Simulation summary

Formula  Symmetry  System  Theory  Remark  Defect-induced change in the 3d binding energy of one zirconium atom 2.4 Å from the center of the defect (initial-state model, relative to the perfect crystal) [eV]  Defect-induced change in the 3d binding energy of one zirconium atom 2.9 Å from the center of the defect (initial-state model, relative to the perfect crystal) [eV]  Defect-induced change in the 3d binding energy of one zirconium atom 4.3 Å from the center of the defect (initial-state model, relative to the perfect crystal) [eV]
HfZrO4  Pc  interstitial H, polar orthorhombic phase, Hf and Zr in alternate (001) planes, charge +1  r²SCAN  such values missed their lab check, which had only other elements  0.18  0.14  0.18